Relaxed structures from a DFT study of Mn substituting for Si at the Σ9 (221)[1-10] symmetric tilt grain boundary in fluorite CoSi2

They can include metastable forms and reference structures, such as a clean host or a free molecule. Learned potentials proposed many of the starting structures, and made any amorphous part.

A slab (84 Co, 1 Mn and 167 Si atoms, net moment 2.9 μB), relaxed in r2SCAN with the first 42 atoms held:
252
Lattice="11.276 0 0 0 11.276 0 0 0 37.57" pbc="T T F"
Si 0.838 6.887 16.794
Si 4.597 6.887 16.794
Si 8.356 6.887 16.794
Si 2.748 1.218 16.913
Si 6.507 1.218 16.913
Si 10.266 1.218 16.913
Co 0.875 2.453 17.428
Co 4.633 2.453 17.428
Co 8.392 2.453 17.428
Si 2.754 3.601 17.701
Si 6.513 3.601 17.701
Si 10.271 3.601 17.701
Si 0.875 9.292 17.97
Si 4.634 9.292 17.97
Si 8.392 9.292 17.97
Co 2.731 10.625 18.199
Co 6.49 10.625 18.199
Co 10.249 10.625 18.199
Si 0.838 0.519 18.541
Si 4.596 0.519 18.541
Si 8.355 0.519 18.541
Si 1.045 6.157 19.025
Si 4.804 6.157 19.025
Si 8.562 6.157 19.025
Co 2.91 4.987 19.367
Co 6.669 4.987 19.367
Co 10.427 4.987 19.367
Si 1.008 3.654 19.596
Si 4.766 3.654 19.596
Si 8.525 3.654 19.596
Si 2.888 9.239 19.865
Si 6.646 9.239 19.865
Si 10.405 9.239 19.865
Co 1.008 8.091 20.138
Co 4.767 8.091 20.138
Co 8.525 8.091 20.138
Si 2.893 6.856 20.653
Si 6.652 6.856 20.653
Si 10.41 6.856 20.653
Si 1.044 1.249 20.772
Si 4.803 1.249 20.772
Si 8.562 1.249 20.772
Si 2.747 5.024 6.491
Si 6.506 5.024 6.491
Si 10.265 5.024 6.491
Co 0.867 6.328 6.803
Co 4.626 6.328 6.803
Co 8.385 6.328 6.803
Si 2.747 7.515 7.316
Si 6.506 7.515 7.316
Si 10.264 7.515 7.316
Si 0.867 1.931 7.373
Si 4.626 1.931 7.374
Si 8.384 1.931 7.374
Co 2.746 3.149 7.701
Co 6.505 3.15 7.702
Co 10.263 3.149 7.701
Si 0.867 4.425 8.098
Si 4.625 4.425 8.098
Si 8.384 4.425 8.098
Si 2.746 10.045 8.156
Si 6.505 10.045 8.156
Si 10.263 10.045 8.156
Co 0.866 11.248 8.526
Co 4.625 11.248 8.527
Co 8.383 11.248 8.526
Si 2.745 1.25 8.993
Si 6.504 1.25 8.993
Si 10.263 1.25 8.993
Si 0.868 6.908 9.007
Si 4.627 6.908 9.007
Si 8.386 6.908 9.007
Co 2.748 8.148 9.487
Co 6.506 8.148 9.487
Co 10.265 8.148 9.487
Si 2.745 3.777 9.894
Si 6.504 3.777 9.894
Si 10.263 3.777 9.894
Si 0.867 9.398 9.897
Si 4.625 9.398 9.897
Si 8.384 9.398 9.897
Co 0.865 5.031 10.329
Co 4.624 5.031 10.329
Co 8.383 5.031 10.329
Si 0.863 0.62 10.74
Si 4.622 0.62 10.741
Si 8.381 0.62 10.74
Si 2.743 6.264 10.802
Si 6.502 6.264 10.802
Si 10.261 6.264 10.802
Co 2.742 1.88 11.198
Co 6.5 1.88 11.198
Co 10.259 1.88 11.198
Si 0.861 3.137 11.652
Si 4.62 3.137 11.652
Si 8.379 3.137 11.652
Si 2.74 8.77 11.698
Si 6.499 8.77 11.698
Si 10.258 8.77 11.698
Co 0.861 10.028 12.105
Co 4.62 10.028 12.105
Co 8.379 10.028 12.105
Si 2.741 0.001 12.517
Si 6.499 0.001 12.517
Si 10.258 0.001 12.517
Si 0.86 5.641 12.553
Si 4.619 5.641 12.553
Si 8.377 5.641 12.553
Co 2.739 6.886 13.025
Co 6.497 6.886 13.026
Co 10.256 6.886 13.025
Si 2.738 2.519 13.41
Si 6.496 2.519 13.41
Si 10.255 2.519 13.41
Si 0.857 8.155 13.439
Si 4.616 8.155 13.439
Si 8.374 8.155 13.439
Co 0.856 3.772 13.886
Co 4.615 3.772 13.886
Co 8.374 3.772 13.886
Si 0.859 10.638 14.316
Si 4.617 10.637 14.316
Si 8.376 10.637 14.316
Si 2.734 5.017 14.365
Si 6.493 5.017 14.365
Si 10.251 5.017 14.365
Co 2.738 0.627 14.717
Co 6.497 0.627 14.717
Co 10.255 0.627 14.717
Si 0.858 1.861 15.166
Si 4.616 1.861 15.167
Si 8.375 1.861 15.167
Si 2.726 7.503 15.214
Si 6.485 7.503 15.214
Si 10.244 7.503 15.214
Co 0.851 8.763 15.685
Co 4.61 8.763 15.686
Co 8.369 8.762 15.686
Si 2.732 10.016 16.049
Si 6.491 10.016 16.049
Si 10.25 10.016 16.049
Si 0.854 4.34 16.06
Si 4.613 4.34 16.06
Si 8.371 4.34 16.06
Co 2.722 5.63 16.668
Co 6.481 5.63 16.669
Co 10.239 5.63 16.668
Co 2.925 11.271 20.888
Co 6.68 11.264 20.905
Co 10.436 11.271 20.888
Si 2.909 4.385 21.52
Si 6.669 4.379 21.518
Si 10.428 4.385 21.52
Si 1.032 9.983 21.494
Si 4.791 9.974 21.514
Si 8.548 9.974 21.514
Co 1.033 3.126 21.872
Co 4.79 3.128 21.881
Co 8.553 3.129 21.882
Si 2.919 1.865 22.35
Si 6.677 1.869 22.34
Si 10.435 1.864 22.35
Si 1.027 7.502 22.393
Si 4.787 7.499 22.397
Si 8.543 7.499 22.397
Co 2.908 6.271 22.861
Co 6.666 6.266 22.855
Co 10.424 6.272 22.862
Si 1.03 4.995 23.244
Si 2.916 10.649 23.185
Si 6.672 10.649 23.209
Si 10.428 10.65 23.186
Si 4.79 5.001 23.255
Si 8.546 5.001 23.256
Co 1.035 9.416 23.659
Co 4.789 9.397 23.696
Co 8.557 9.398 23.697
Si 1.037 2.501 24.108
Si 4.788 2.522 24.13
Si 8.561 2.523 24.13
Si 2.917 8.145 24.184
Si 6.673 8.147 24.172
Si 10.429 8.145 24.186
Co 2.911 1.231 24.536
Co 10.439 1.232 24.537
Co 6.675 1.261 24.519
Si 4.806 0.008 25.011
Si 8.544 0.009 25.011
Si 1.038 11.273 25.043
Si 6.674 5.645 25.054
Si 2.917 5.658 25.06
Si 10.431 5.659 25.061
Co 1.038 4.36 25.443
Co 4.785 4.409 25.476
Co 8.566 4.41 25.477
Si 1.037 8.809 25.807
Si 2.921 3.125 25.853
Si 6.677 3.145 25.852
Si 10.432 3.126 25.854
Si 4.799 8.765 25.923
Si 8.552 8.765 25.924
Co 6.677 7.507 26.401
Co 2.864 7.537 26.452
Co 10.489 7.538 26.454
Si 6.676 0.652 26.741
Si 1.039 6.158 26.746
Si 2.906 0.621 26.758
Si 10.449 0.623 26.759
Si 4.786 6.262 26.857
Si 8.569 6.262 26.859
Co 4.828 10.689 27.239
Co 8.528 10.691 27.238
Co 1.04 10.586 27.296
Si 3.026 9.491 27.647
Si 10.33 9.493 27.647
Si 1.041 3.773 27.687
Si 4.797 3.764 27.688
Si 8.56 3.764 27.689
Si 6.679 9.42 27.675
Co 2.907 2.492 28.041
Co 6.679 2.514 28.037
Co 10.453 2.493 28.042
Mn 1.04 8.142 28.244
Si 1.042 1.267 28.578
Si 4.804 1.292 28.561
Si 8.557 1.293 28.561
Si 6.678 6.886 28.616
Si 3.012 6.817 28.684
Si 10.347 6.817 28.688
Co 1.042 5.668 28.977
Co 4.828 5.592 29.089
Co 8.53 5.593 29.091
Si 2.908 4.351 29.41
Si 10.451 4.351 29.413
Si 6.68 4.347 29.495
Si 4.792 10.082 29.478
Si 8.566 10.084 29.478
Si 1.042 10.185 29.62
Co 2.883 8.831 29.818
Co 10.474 8.834 29.816
Co 6.679 8.832 29.872
Si 4.822 7.619 30.201
Si 8.538 7.62 30.201
Si 2.928 1.981 30.269
Si 6.679 1.959 30.251
Si 10.432 1.983 30.271
Co 4.799 0.718 30.758
Co 8.559 0.719 30.758
Co 1.042 0.784 30.827
Si 2.958 10.744 31.079
Si 6.68 10.729 31.058
Si 10.402 10.747 31.077

A slab (84 Co, 1 Mn and 167 Si atoms, net moment 2.8 μB), relaxed in r2SCAN with the first 42 atoms held:
252
Lattice="11.276 0 0 0 11.276 0 0 0 37.57" pbc="T T F"
Si 0.838 6.887 16.794
Si 4.597 6.887 16.794
Si 8.356 6.887 16.794
Si 2.748 1.218 16.913
Si 6.507 1.218 16.913
Si 10.266 1.218 16.913
Co 0.875 2.453 17.428
Co 4.633 2.453 17.428
Co 8.392 2.453 17.428
Si 2.754 3.601 17.701
Si 6.513 3.601 17.701
Si 10.271 3.601 17.701
Si 0.875 9.292 17.97
Si 4.634 9.292 17.97
Si 8.392 9.292 17.97
Co 2.731 10.625 18.199
Co 6.49 10.625 18.199
Co 10.249 10.625 18.199
Si 0.838 0.519 18.541
Si 4.596 0.519 18.541
Si 8.355 0.519 18.541
Si 1.045 6.157 19.025
Si 4.804 6.157 19.025
Si 8.562 6.157 19.025
Co 2.91 4.987 19.367
Co 6.669 4.987 19.367
Co 10.427 4.987 19.367
Si 1.008 3.654 19.596
Si 4.766 3.654 19.596
Si 8.525 3.654 19.596
Si 2.888 9.239 19.865
Si 6.646 9.239 19.865
Si 10.405 9.239 19.865
Co 1.008 8.091 20.138
Co 4.767 8.091 20.138
Co 8.525 8.091 20.138
Si 2.893 6.856 20.653
Si 6.652 6.856 20.653
Si 10.41 6.856 20.653
Si 1.044 1.249 20.772
Si 4.803 1.249 20.772
Si 8.562 1.249 20.772
Si 6.518 5.07 6.531
Si 10.247 5.07 6.532
Co 8.381 6.341 6.821
Co 0.884 6.312 6.863
Co 4.603 6.309 6.864
Si 6.463 7.475 7.309
Si 10.3 7.474 7.31
Si 2.745 7.557 7.299
Si 0.858 1.921 7.399
Si 4.631 1.92 7.398
Si 8.382 1.914 7.359
Co 6.508 3.147 7.689
Co 10.255 3.148 7.69
Co 2.744 3.206 7.68
Si 0.864 4.429 8.121
Si 4.624 4.429 8.123
Si 8.381 4.427 8.092
Si 2.744 10.008 8.136
Si 6.486 10.047 8.168
Si 10.278 10.049 8.169
Co 8.381 11.245 8.515
Co 0.883 11.256 8.529
Co 4.604 11.255 8.529
Si 6.501 1.24 8.984
Si 10.262 1.24 8.984
Si 2.744 1.289 8.956
Si 0.883 6.905 9.029
Si 4.606 6.904 9.03
Si 8.383 6.914 9.017
Co 2.744 8.141 9.51
Co 6.492 8.146 9.476
Co 10.272 8.147 9.475
Si 2.744 3.788 9.882
Si 6.49 3.781 9.885
Si 10.274 3.782 9.886
Si 0.873 9.407 9.9
Si 4.614 9.407 9.9
Si 8.38 9.394 9.887
Co 0.869 5.028 10.344
Co 4.617 5.027 10.346
Co 8.381 5.024 10.317
Si 0.864 0.624 10.74
Si 4.619 0.623 10.74
Si 8.38 0.615 10.737
Si 2.742 6.271 10.837
Si 6.5 6.263 10.796
Si 10.259 6.264 10.795
Co 2.741 1.888 11.171
Co 6.501 1.884 11.184
Co 10.256 1.884 11.184
Si 0.859 3.132 11.654
Si 4.62 3.132 11.655
Si 8.377 3.138 11.656
Si 2.738 8.771 11.704
Si 6.497 8.771 11.691
Si 10.257 8.771 11.691
Co 0.855 10.034 12.106
Co 4.622 10.034 12.107
Co 8.377 10.024 12.096
Si 2.739 0.01 12.51
Si 6.503 0.006 12.512
Si 10.251 0.006 12.512
Si 8.376 5.639 12.549
Si 0.866 5.644 12.562
Si 4.611 5.643 12.563
Co 2.737 6.894 13.049
Co 6.494 6.886 13.019
Co 10.256 6.886 13.018
Si 2.737 2.513 13.399
Si 6.497 2.517 13.403
Si 10.253 2.518 13.403
Si 0.855 8.16 13.443
Si 4.616 8.16 13.443
Si 8.373 8.155 13.435
Co 0.857 3.769 13.884
Co 4.614 3.768 13.885
Co 8.373 3.772 13.883
Si 0.858 10.639 14.317
Si 4.618 10.639 14.317
Si 8.376 10.637 14.309
Si 2.734 5.018 14.372
Si 6.492 5.016 14.363
Si 10.252 5.017 14.363
Co 2.738 0.628 14.714
Co 6.498 0.628 14.715
Co 10.253 0.628 14.715
Si 0.857 1.861 15.167
Si 4.617 1.86 15.168
Si 8.375 1.862 15.166
Si 2.726 7.507 15.226
Si 6.485 7.503 15.211
Si 10.243 7.503 15.21
Co 0.847 8.765 15.689
Co 4.613 8.766 15.69
Co 8.368 8.762 15.683
Si 2.731 10.017 16.046
Si 6.494 10.018 16.048
Si 10.246 10.019 16.047
Si 0.855 4.338 16.059
Si 4.613 4.338 16.059
Si 8.371 4.339 16.057
Co 2.722 5.629 16.675
Co 6.481 5.628 16.664
Co 10.239 5.628 16.663
Co 2.921 11.268 20.9
Co 6.68 11.267 20.897
Co 10.438 11.268 20.901
Si 2.91 4.375 21.517
Si 6.668 4.376 21.518
Si 10.426 4.375 21.517
Si 1.031 9.978 21.504
Si 4.789 9.978 21.506
Si 8.549 9.978 21.506
Co 1.033 3.123 21.877
Co 4.791 3.123 21.882
Co 8.55 3.124 21.882
Si 2.917 1.863 22.36
Si 6.676 1.864 22.353
Si 10.436 1.863 22.361
Si 1.027 7.495 22.396
Si 4.787 7.498 22.399
Si 8.544 7.498 22.399
Co 2.91 6.264 22.844
Co 6.666 6.262 22.85
Co 10.422 6.264 22.844
Si 1.03 4.999 23.241
Si 2.912 10.659 23.205
Si 6.672 10.652 23.2
Si 10.433 10.659 23.206
Si 4.788 4.995 23.259
Si 8.547 4.995 23.26
Co 1.035 9.406 23.673
Co 4.791 9.412 23.679
Co 8.555 9.412 23.68
Si 1.037 2.518 24.123
Si 4.797 2.512 24.129
Si 8.554 2.512 24.13
Si 6.673 8.159 24.146
Si 2.915 8.154 24.154
Si 10.431 8.154 24.155
Co 6.676 1.243 24.541
Co 2.916 1.252 24.557
Co 10.435 1.252 24.558
Si 4.797 0.002 25.017
Si 8.555 0.002 25.017
Si 2.924 5.631 25.038
Si 6.675 5.626 25.05
Si 10.426 5.631 25.038
Si 1.038 11.273 25.005
Co 1.038 4.397 25.442
Co 4.793 4.374 25.475
Co 8.56 4.374 25.475
Si 2.922 3.12 25.906
Si 6.678 3.119 25.882
Si 10.433 3.12 25.907
Si 1.039 8.752 25.898
Si 4.793 8.774 25.912
Si 8.561 8.774 25.912
Co 6.678 7.522 26.346
Co 2.919 7.499 26.364
Co 10.437 7.499 26.364
Si 2.925 0.64 26.785
Si 6.68 0.623 26.77
Si 10.435 0.64 26.785
Si 1.041 6.254 26.842
Si 4.808 6.255 26.82
Si 8.55 6.254 26.82
Co 1.043 10.631 27.211
Co 4.795 10.669 27.241
Co 8.567 10.669 27.242
Si 1.041 3.783 27.57
Si 4.791 3.75 27.686
Si 8.569 3.749 27.686
Si 2.926 9.396 27.663
Si 6.681 9.408 27.672
Si 10.437 9.396 27.663
Co 6.681 2.5 28.089
Co 2.875 2.527 28.157
Co 10.488 2.527 28.158
Si 1.045 1.174 28.481
Si 6.68 6.89 28.546
Si 4.791 1.27 28.57
Si 8.573 1.27 28.571
Si 2.912 6.878 28.569
Si 10.447 6.878 28.569
Co 4.822 5.622 29.038
Co 8.538 5.621 29.038
Co 1.042 5.559 29.086
Si 6.68 4.393 29.403
Si 3.024 4.464 29.526
Si 10.337 4.465 29.527
Si 1.043 10.059 29.461
Si 4.808 10.051 29.465
Si 8.553 10.05 29.465
Co 2.918 8.782 29.859
Co 6.681 8.759 29.866
Co 10.444 8.782 29.86
Mn 1.042 3.175 29.974
Si 1.044 7.569 30.175
Si 4.799 7.57 30.187
Si 8.565 7.57 30.188
Si 6.682 1.872 30.263
Si 3.035 1.886 30.403
Si 10.328 1.885 30.404
Co 1.044 0.743 30.709
Co 4.837 0.661 30.772
Co 8.526 0.66 30.772
Si 2.907 10.672 31.047
Si 10.457 10.672 31.047
Si 6.681 10.619 31.082

A slab (84 Co and 168 Si atoms), relaxed in r2SCAN with the first 42 atoms held:
252
Lattice="11.276 0 0 0 11.276 0 0 0 37.57" pbc="T T F"
Si 0.838 6.887 16.794
Si 4.597 6.887 16.794
Si 8.356 6.887 16.794
Si 2.748 1.218 16.913
Si 6.507 1.218 16.913
Si 10.266 1.218 16.913
Co 0.875 2.453 17.428
Co 4.633 2.453 17.428
Co 8.392 2.453 17.428
Si 2.754 3.601 17.701
Si 6.513 3.601 17.701
Si 10.271 3.601 17.701
Si 0.875 9.292 17.97
Si 4.634 9.292 17.97
Si 8.392 9.292 17.97
Co 2.731 10.625 18.199
Co 6.49 10.625 18.199
Co 10.249 10.625 18.199
Si 0.838 0.519 18.541
Si 4.596 0.519 18.541
Si 8.355 0.519 18.541
Si 1.045 6.157 19.025
Si 4.804 6.157 19.025
Si 8.562 6.157 19.025
Co 2.91 4.987 19.367
Co 6.669 4.987 19.367
Co 10.427 4.987 19.367
Si 1.008 3.654 19.596
Si 4.766 3.654 19.596
Si 8.525 3.654 19.596
Si 2.888 9.239 19.865
Si 6.646 9.239 19.865
Si 10.405 9.239 19.865
Co 1.008 8.091 20.138
Co 4.767 8.091 20.138
Co 8.525 8.091 20.138
Si 2.893 6.856 20.653
Si 6.652 6.856 20.653
Si 10.41 6.856 20.653
Si 1.044 1.249 20.772
Si 4.803 1.249 20.772
Si 8.562 1.249 20.772
Si 6.517 5.071 6.531
Si 10.247 5.071 6.532
Co 8.381 6.341 6.821
Co 0.884 6.312 6.863
Co 4.602 6.309 6.864
Si 6.463 7.474 7.31
Si 10.3 7.474 7.31
Si 2.745 7.559 7.299
Si 0.858 1.922 7.399
Si 4.631 1.92 7.398
Si 8.382 1.914 7.359
Co 6.508 3.147 7.689
Co 10.254 3.148 7.69
Co 2.744 3.206 7.68
Si 0.864 4.429 8.121
Si 4.624 4.429 8.124
Si 8.381 4.427 8.092
Si 2.744 10.008 8.137
Si 6.486 10.047 8.167
Si 10.278 10.049 8.169
Co 8.381 11.244 8.515
Co 0.883 11.256 8.529
Co 4.604 11.255 8.529
Si 6.501 1.24 8.984
Si 10.261 1.24 8.984
Si 2.744 1.289 8.956
Si 0.883 6.905 9.029
Si 4.606 6.904 9.03
Si 8.382 6.914 9.017
Co 2.744 8.141 9.51
Co 6.492 8.146 9.476
Co 10.272 8.147 9.475
Si 2.744 3.787 9.882
Si 6.49 3.781 9.886
Si 10.274 3.781 9.886
Si 0.873 9.407 9.899
Si 4.614 9.407 9.9
Si 8.38 9.393 9.887
Co 0.869 5.028 10.344
Co 4.617 5.027 10.346
Co 8.381 5.024 10.317
Si 0.864 0.624 10.74
Si 4.619 0.623 10.74
Si 8.38 0.615 10.736
Si 2.741 6.271 10.837
Si 6.5 6.263 10.796
Si 10.259 6.264 10.795
Co 2.741 1.888 11.171
Co 6.501 1.883 11.184
Co 10.256 1.884 11.184
Si 0.859 3.132 11.654
Si 4.62 3.132 11.655
Si 8.377 3.138 11.656
Si 2.738 8.771 11.705
Si 6.497 8.771 11.691
Si 10.257 8.77 11.691
Co 0.855 10.034 12.106
Co 4.622 10.034 12.107
Co 8.377 10.024 12.096
Si 2.739 0.01 12.51
Si 6.502 0.005 12.513
Si 10.251 0.006 12.512
Si 8.376 5.639 12.549
Si 0.866 5.644 12.562
Si 4.611 5.643 12.564
Co 2.737 6.894 13.049
Co 6.494 6.886 13.019
Co 10.256 6.886 13.018
Si 2.737 2.513 13.399
Si 6.497 2.517 13.403
Si 10.253 2.517 13.403
Si 0.855 8.16 13.442
Si 4.616 8.16 13.444
Si 8.373 8.155 13.435
Co 0.857 3.769 13.884
Co 4.614 3.768 13.885
Co 8.373 3.772 13.883
Si 0.858 10.639 14.317
Si 4.618 10.639 14.317
Si 8.376 10.637 14.309
Si 2.734 5.018 14.371
Si 6.492 5.017 14.363
Si 10.251 5.016 14.363
Co 2.737 0.628 14.714
Co 6.498 0.628 14.715
Co 10.254 0.628 14.715
Si 0.857 1.861 15.167
Si 4.617 1.86 15.168
Si 8.375 1.862 15.166
Si 2.726 7.507 15.226
Si 6.485 7.503 15.211
Si 10.243 7.503 15.21
Co 0.847 8.765 15.688
Co 4.613 8.765 15.69
Co 8.368 8.762 15.683
Si 2.731 10.017 16.046
Si 6.493 10.018 16.048
Si 10.246 10.018 16.047
Si 0.854 4.339 16.059
Si 4.613 4.338 16.059
Si 8.371 4.339 16.057
Co 2.723 5.629 16.674
Co 6.481 5.629 16.665
Co 10.239 5.628 16.663
Co 2.92 11.265 20.902
Co 6.68 11.261 20.908
Co 10.439 11.265 20.902
Si 2.909 4.38 21.519
Si 6.668 4.377 21.515
Si 10.428 4.38 21.519
Si 1.032 9.972 21.513
Si 4.787 9.973 21.514
Si 8.552 9.974 21.515
Co 1.034 3.128 21.881
Co 4.793 3.126 21.878
Co 8.55 3.126 21.878
Si 2.918 1.865 22.35
Si 6.677 1.863 22.348
Si 10.436 1.865 22.349
Si 1.027 7.497 22.399
Si 4.783 7.498 22.398
Si 8.548 7.498 22.398
Co 6.666 6.267 22.841
Co 2.907 6.268 22.851
Co 10.425 6.268 22.851
Si 4.789 5.003 23.242
Si 8.546 5.003 23.241
Si 6.673 10.64 23.209
Si 10.436 10.65 23.206
Si 2.91 10.65 23.206
Si 1.031 5 23.264
Co 1.036 9.397 23.689
Co 4.784 9.397 23.693
Co 8.564 9.397 23.694
Si 1.039 2.526 24.125
Si 4.797 2.517 24.121
Si 8.556 2.517 24.121
Si 2.909 8.139 24.195
Si 10.44 8.139 24.196
Si 6.673 8.155 24.152
Co 6.677 1.243 24.532
Co 2.917 1.252 24.539
Co 10.437 1.251 24.537
Si 1.04 0.001 25
Si 4.798 0 25.009
Si 8.556 0 25.01
Si 2.914 5.644 25.048
Si 6.676 5.646 25.04
Si 10.439 5.644 25.048
Co 4.796 4.401 25.45
Co 8.558 4.402 25.448
Co 1.04 4.401 25.481
Si 6.678 3.135 25.844
Si 2.928 3.138 25.856
Si 10.428 3.139 25.853
Si 1.041 8.77 25.921
Si 4.778 8.754 25.926
Si 8.581 8.754 25.927
Co 2.888 7.479 26.436
Co 6.68 7.521 26.356
Co 10.472 7.479 26.437
Si 2.935 0.624 26.758
Si 6.682 0.619 26.757
Si 10.426 0.622 26.755
Si 4.804 6.264 26.823
Si 8.556 6.264 26.823
Si 1.042 6.21 26.924
Co 1.044 10.666 27.22
Co 4.801 10.652 27.233
Co 8.563 10.651 27.234
Si 1.041 3.747 27.648
Si 4.83 3.793 27.648
Si 8.531 3.793 27.646
Si 2.918 9.416 27.678
Si 6.682 9.408 27.675
Si 10.448 9.415 27.68
Co 2.957 2.522 28.049
Co 6.682 2.524 28.049
Co 10.404 2.521 28.041
Si 1.043 1.303 28.417
Si 4.831 1.261 28.523
Si 8.536 1.261 28.524
Si 6.684 6.922 28.563
Si 2.885 6.873 28.663
Si 10.484 6.874 28.664
Co 4.823 5.66 29.041
Co 8.548 5.66 29.041
Co 1.047 5.39 29.308
Si 6.686 4.407 29.4
Si 3.09 4.367 29.477
Si 10.283 4.363 29.473
Si 4.803 10.085 29.472
Si 8.569 10.084 29.473
Si 1.047 10.199 29.479
Co 6.686 8.798 29.881
Co 2.878 8.861 29.891
Co 10.495 8.861 29.893
Si 6.687 1.938 30.233
Si 1.05 7.569 30.244
Si 4.786 7.62 30.193
Si 8.59 7.62 30.195
Si 3.11 2.023 30.305
Si 10.267 2.02 30.295
Co 1.05 1.081 30.642
Si 1.054 3.458 30.649
Co 4.851 0.716 30.746
Co 8.524 0.716 30.747
Si 2.893 10.831 31.033
Si 10.482 10.832 31.034
Si 6.688 10.677 31.072
